First-principles data

Crystal  System  Functional  Remark  Result
m-HfO$_{2}$  P at the O position, O site, CN = 3 (Hf), d$_{avg}$ = 2.08 Å, M = 1 μB (q = +2), 0 μB (q = +1), metastable at q = +1  HISS  it has rearranged away from the named sites; one charge is never the lowest (negative U); this method missed its lab check  transition level ε(2+/1+) measured from the VBM 3.21 eV; transition level ε(2+/1+) measured down from the CBM 3.37 eV
4H-SiC  Os at the Si position, ground-state configuration in each charge state  DD-r²SCAN  its two charges lie on unlike sites or axes; not checked against measurements  transition level ε(1+/0) measured from the VBM 1.20 eV; ∂(ε(+1/0) − E$_{VBM}$)/∂P 4 meV/GPa; d[E$_{C}$ − ε(+1/0)]/dP -1 meV/GPa